DFT results

With LAK with a full core hole on r2SCAN geometries, we obtain for an O atom (neighbours Ga at 1.84 Å (which has 4 O), Ga at 2.09 Å (5 O), Zn at 2.25 Å (5 O), In at 2.25 Å (6 O)) in InGaZnO4 in the amorphous state (pristine, quenched model 1, 1 eV broadening, energies calibrated against the measured ZnO peak) (remark: such values missed their lab check; a learned potential made the glass) an onset of the O K-edge absorption (where the cross-section reaches 0.25 Mb) of 532.09 eV, a centroid of the O K-edge absorption (over 528 to 548 eV) of 538.28 eV, a peak energy of the O K-edge absorption (1st of 2 peaks) of 533.5 eV and a peak energy of the O K-edge absorption (2nd of 2 peaks) of 538.2 eV.
Calculations on an O atom (neighbours Ga at 1.85 Å (which has 4 O), Ga at 1.86 Å (4 O), Ga at 1.88 Å (4 O)) in Ga2O3 in the amorphous state (pristine, quenched model 2, 1 eV broadening, energies calibrated against the measured ZnO peak) with r2SCAN with half a core hole (remark: such values missed their lab check; a learned potential made the glass) yield an onset of the O K-edge absorption (where the cross-section reaches 0.25 Mb) of 533.31 eV, a centroid of the O K-edge absorption (over 528 to 548 eV) of 539.62 eV, a peak energy of the O K-edge absorption (1st of 3 peaks) of 535.7 eV, a peak energy of the O K-edge absorption (2nd of 3 peaks) of 537.9 eV and a peak energy of the O K-edge absorption (3rd of 3 peaks) of 541.0 eV.
With LAK with a full core hole on r2SCAN geometries, we obtain for an O atom (neighbours Ga at 1.92 Å (which has 5 O), Zn at 1.92 Å (4 O), Zn at 1.95 Å (4 O), In at 2.41 Å (6 O)) in a-In–Ga–Zn–O with cation ratio In:Ga:Zn = 1:2:1 (pristine, quenched model 4, 1 eV broadening, energies calibrated against the measured ZnO peak) (remark: such values missed their lab check; a learned potential made the glass) an onset of the O K-edge absorption (where the cross-section reaches 0.25 Mb) of 532.23 eV, a centroid of the O K-edge absorption (over 528 to 548 eV) of 539.11 eV, a peak energy of the O K-edge absorption (1st of 4 peaks) of 534.9 eV, a peak energy of the O K-edge absorption (2nd of 4 peaks) of 538.6 eV, a peak energy of the O K-edge absorption (3rd of 4 peaks) of 541.4 eV and a peak energy of the O K-edge absorption (4th of 4 peaks) of 544.5 eV.